| crystal | symmetry | method | V/N [Å³ per atom] |
|---|---|---|---|
| monoclinic RbKCoCl$_4$ | P2$_1$/m, #11 | r2SCAN+U+rVV10 | 29 |
| orthorhombic MnCu$_{14}$In | Amm2, #38 | r2SCAN | 12 |
| K5NaO3 | C2/m | r2SCAN | 23 |
| trigonal LiBaIrF$_6$ | P312, #149 | r2SCAN | 15 |
| monoclinic Rb$_3$Nd$_2$AcSe$_6$ | C2/m, #12 | r2SCAN+rVV10 | 33 |
| hexagonal Cr$_5$Ge$_3$C | P6$_3$/mcm, #193 | r2SCAN | 13 |
| tetragonal BPSe$_4$ | I$\bar{4}$, #82 | r2SCAN | 23 |
| orthorhombic La$_2$Ag$_4$Zn$_5$ | Fmmm, #69 | r2SCAN | 20 |